Calculated properties

## InGa2AlP4 [Pmm2]
GFN1-xTB (tight binding) results
atomic volume: 22.9 Å³/atom